Calculated properties

formula & theory & remark & result \\
\hline
a single Ru adatom on Cu(100) with Ge in a quarter of its top layer & r2SCAN+rVV10 & not checked against measurements; the adatom is metastable, as it's lower once it enters or rearranges the surface; functionals disagree on its spin; the added element's arrangement is assumed & adatom migration barrier for hopping in the most favorable direction 0.972 eV; barrier for replacement of a surface-layer atom by the adatom (exchange process) 0.269 eV \\
a single Au adatom on Ru(0001) & RPBE & the same calculation in r2SCAN+rVV10 missed its lab check on barriers & adatom migration barrier for hopping in the most favorable direction 0.089 eV \\
isolated W adatom on W(110) with 0.25 ML of Ti substituted into the surface layer & DFT (PBEsol) & not checked against measurements; the added element's arrangement is assumed & adatom migration barrier for hopping in the most favorable direction 1.573 eV \\